Crystal, System, Theory, Remark, Relative energy (on-surface hydrogen taken as zero) [eV]
H absorbed interstitially just beneath the NiSi(010) surface with Ni/Si termination, "axes b < a < c, the most weakly bound atom of an adsorbed layer of 10.4 H atoms/nm² (6 per cell), with the others left on the surface, most stable site up to 2.15 Å deep", rev-vdW-DF2, this method missed its lab check on pure metals, 0.91
H absorbed interstitially just beneath the CoSi₂(110) surface with Co/Si termination, "the most weakly bound atom of an adsorbed layer of 9.9 H atoms/nm² (8 per cell), with the others left on the surface, most stable site 2.15 to 4.3 Å deep", BEEF-vdW on rescaled rev-vdW-DF2 geometries, "the same calculation in rev-vdW-DF2 missed its lab check on pure metals; reference state: metastable, as a structure with another adatom moved lies lower", 1.29